DFT results

Calculations on HfNiSi [F-43m] with DFT-r2SCAN yield a lowest zone-center optical phonon frequency (negative if imaginary) of 243.3 cm^-1.

Calculations on AlFeLa2O6 [C2/m] with MACE-MPA-0 (machine-learned potential) yield a lowest zone-center optical phonon frequency (negative if imaginary) of 58.83 cm^-1.

With DFT-PBEsol, we obtain for wurtzite AlAs [P63mc] (+3.6% biaxial strain in the (10-10) plane, other dimensions held) a lowest zone-center optical phonon frequency (negative if imaginary) of 73.99 cm^-1.

Calculations on FeTi4S8 [F-43m] with PET-OMat-S (machine-learned potential) yield a lowest zone-center optical phonon frequency (negative if imaginary) of 43.63 cm^-1.

With DFT (LDA), we obtain for SnMgCSe [R3m] a lowest zone-center optical phonon frequency (negative if imaginary) of 98.48 cm^-1.

With PET-OMat-S (machine-learned potential), we obtain for YSc2N3 [I4/mmm] (+1.6% biaxial strain in the (001) plane) a lowest zone-center optical phonon frequency (negative if imaginary) of 70.16 cm^-1.

With DFT-PBEsol, we obtain for W2GaCuO8 [P2] a lowest zone-center optical phonon frequency (negative if imaginary) of 99.09 cm^-1.

Calculations on AlYN2 [P3m1] with PET-OMat-S+D3(BJ) (machine-learned potential) yield a lowest zone-center optical phonon frequency (negative if imaginary) of 39.11 cm^-1.

With DFT (LDA), we obtain for SnGeS2 [P4/mmm] a lowest zone-center optical phonon frequency (negative if imaginary) of -137.9 cm^-1.

Calculations on NiLi3C4 [Immm] with PET-OMat-S (machine-learned potential) yield a lowest zone-center optical phonon frequency (negative if imaginary) of 203.3 cm^-1.

Calculations on B1 zirconium nitride (biaxial ε∥ = -1.5%, (001) plane) with DFT-PBE yield a lowest zone-center optical phonon frequency (negative if imaginary) of 462.5 cm^-1.

Calculations on AlGaAsSb [R3m] with DFT-PBE yield a lowest zone-center optical phonon frequency (negative if imaginary) of 47.61 cm^-1.